First-principles data

| Formula | Space group | Case | Functional | Computed electronic band gap [eV] |
|---|---|---|---|---|
| Ga₄BAs₅ | I4̄m2, No. 119 | cell parameters taken from Ga₄BP₅ | HSE06 hybrid DFT | 1.0 |